Calculated properties

With HSE06 on r2SCAN geometries, we obtain for an O atom (bonded to 1 Ga and 2 Zn; 2.99 Å from the defect) at an O vacancy (charge 0; the missing O was bonded to 1 Ga and 3 Zn; nearest metals Ga at 1.6 Å, Zn at 1.8 Å, Zn at 1.8 Å, Zn at 3.1 Å and Ga at 3.4 Å) in InGaZnO4 (amorphous, quench rate = 3 K/ps) (remark: such values missed their lab check; a learned potential made the glass) a quadrupole coupling C_Q of ¹⁷O of 5.45 MHz. With PBEsol ΔSCF on r2SCAN+rVV10 geometries, we obtain for an N atom (in C12H33HfN4; bonded to 2 C and Hf, and to Zr of the surface) of reacted Hf(NEtMe)4 (turned into C12H33HfN4 (with H from the slab, on O and Zr)) on monoclinic ZrO2(-111) hydroxylated to 4.5 bridged OH groups/nm² (coverage 0.75 × 10¹⁴ cm⁻²) (remark: its lab check passed, but had no case like this; other products may be lower) a core-level N 1s binding energy (from the vacuum level of the adsorbate-free surface, calibrated to one measured line) of 402.68 eV. With ωB97X-D3(BJ), we obtain for gaseous InMe2(OSiH3)⁻ (doublet, anion of: dimethyl(siloxo)indium) a In-C distance (center to ligand) of 2.216 Å, a In-O distance of 2.130 Å, a C-In-C angle of 114 degrees, a smallest C-In-O angle of 101 degrees and a largest C-In-O angle of 102 degrees. Calculations on the etch step (*N)3SiF + H2O(g) → (*N)2SiF(OH) + *NH (H2O breaking the Si-N back bond) on amorphous Si3N4 surface bearing 4.3 fluorine atoms and 4.3 NH groups per square nanometer (Si site with initial bond lengths Si-F 1.58 Å and Si-N 1.73, 1.77, 1.80 Å, breaking the 1.80 Å bond, 1.16 nm² cell) with rev-vdW-DF2//r2SCAN+rVV10 (remark: not checked against measurements; one patch of a glass that a learned potential made; one site of one small amorphous model; the surface is metastable, as it has a lower form) yield an adsorption energy before reaction (negative if bound) of -0.58 eV. With HSE06-D3(BJ)//r2SCAN+rVV10, we obtain for the reaction O-H* + HfCp(NMe2)3 → O-Hf(C5H5)(NMe2)2* + HNMe2 (HfCp(NMe2)3 = (cyclopentadienyl)tris(dimethylamido)hafnium) at a full inhibitor layer of benzenethiol (bound by PhSH + OH* → C6H5S* + H2O; 4.2 per nm²) on amorphous HfO2 with 6.7 OH per 100 Å² of surface (supercell area of 1.19 nm²) (remark: not checked against measurements; a surface atom is drawn up, over an unknown barrier; one patch of a glass that a learned potential made; the separated products may be too high) a reaction energy (from the separated reactants to the separated products) of 0.48 eV. With B3LYP-D4/C-PCM with no outer waters, we obtain for Hg(NH3)2(H2O)3²⁺ (aq) (trigonal bipyramidal, S = 0) a O-H bond length of the most positive H of 0.971 Å, a zero-point energy of 383.8 kJ/mol and a coordination number of Hg of 5. Calculations on the gas-phase ion-pair formation e⁻ + Ge2H4 → GeH2⁺ (as loosely held pieces) + GeH2⁻ + e⁻ (parent molecule: digermene) with ωB97M-V//ωB97X-D3(BJ) (remark: not checked against measurements; unsure, as CCSD(T) disagrees) yield a thermochemical threshold energy at 0 K of 9.26 eV. Calculations on the gas-phase reaction VO(NEt2)3 → VO(NEt2)2 + NEt2 with a collision-limit estimate on PBE0-D3(BJ) (remark: not checked against measurements) yield a log10 of an upper bound on the high-pressure rate constant in s⁻¹ (200 °C) of -8.6, a log10 of an upper bound on the high-pressure rate constant in s⁻¹ (300 °C) of -3.4 and a log10 of an upper bound on the high-pressure rate constant in s⁻¹ (400 °C) of 0.2. With HISS, we obtain for a Ga dangling bond (backed by three N) with added OH near the interface of Al2SiO5 on GaN(0001) (0.8 Å into the GaN from interface 1, the Ga face, (0001), of GaN against Al2SiO5) (remark: one site in one model; the site was built around H, so may be tight; a lower structure may be missing; the passivant also bonds to other atoms; not checked against measurements) a passivation reaction energy (negative if exothermic) exchanging atoms with O2 molecules and H2 molecules (Fermi level at mid-gap of GaN) of -2.70 eV and a passivation reaction energy (negative if exothermic) from H2O, releasing 1/2 H2 (Fermi level at mid-gap of GaN) of 0.06 eV. With PBE0-D3(BJ)//ωB97X-D3(BJ), we obtain for the reactant complex for Al(CH3)3 + cyclo[OSiH2OSiH2OSiH2OSiH2] → Al(OSiH2OSiH2OSiH2OSiH2CH3)(CH3)2 in the gas phase (singlet; second reactant: a molecular model of a siloxane ring of four Si; surface modeled: silica) (remark: not checked against measurements) an enthalpy at 298 K relative to the separated reactants of -58.1 kJ/mol. With CCSD(T)//ωB97X-D3(BJ), we obtain for electron-attachment-induced CH3 loss from gas-phase CH3CF2CH3 giving CH3CF2⁻ (parent molecule: 2,2-difluoropropane) (remark: not checked against measurements) a thermochemical threshold energy at 0 K of 3.35 eV. With r2SCAN-D4//ωB97X-D3(BJ), we obtain for the gas-phase electron-impact dissociative ionization e + SF4Br → SF4⁺ + Br + 2e (remark: not checked against measurements; a species has a lower, rearranged form; the neutral has a lower form) a thermochemical threshold energy at 0 K of 11.13 eV. Calculations on the gas-phase reaction B(NH2)2(NMe2) → B(NH2)2 + NMe2 with ωB97M-V//PBE0-D3(BJ) (remark: not checked against measurements) yield a bond dissociation enthalpy at 298 K of 472.1 kJ/mol, a Gibbs energy of reaction at 298 K and 1 bar of 418 kJ/mol, a Gibbs energy of reaction at 500 K and 1 bar of 381 kJ/mol and a Gibbs energy of reaction at 700 K and 1 bar of 345 kJ/mol. Calculations on an isolated neutral Rb–Hf atom pair (lowest-energy state found, classical scattering from the repulsive branch, as a function of c.m. collision energy) with scalar-relativistic PBE0 (remark: not checked against measurements) yield a momentum-transfer cross section (at 100 eV) of 5.16 Å², a momentum-transfer cross section (at 300 eV) of 3.22 Å², a momentum-transfer cross section (at 1000 eV) of 1.79 Å² and a momentum-transfer cross section (at 3000 eV) of 0.995 Å². With B2GP-PLYP-D3(BJ)//ωB97X-D3(BJ), we obtain for the gas-phase ion-pair formation e⁻ + WEtCl5 → WEtCl4⁺ + Cl⁻ + e⁻ (remark: not checked against measurements) a thermochemical threshold energy at 0 K of 6.47 eV. Calculations on a Zn atom (neighbours O at 1.91, 1.95 and 2.01 Å; H at 1.66 Å; nearest metal Ga at 2.76 Å; 1.5 Å from the defect) at an O vacancy holding one H (charge +1; as H on metal; the missing O was bonded to 1 Ga and 3 Zn; nearest metals Zn at 1.5 Å, Zn at 2.1 Å, Zn at 2.1 Å, Ga at 2.4 Å and Zn at 3.4 Å) in amorphous Ga-Zn-O with Ga:Zn = 1:5 with LAK ΔSCF on r2SCAN geometries (remark: not checked against measurements; a learned potential made the glass; without the cell's charged background, about 0.2 eV higher per unit of positive charge) yield a core-level Zn 2p binding-energy shift (relative to its element's mean in the defect-free film) of 0.67 eV.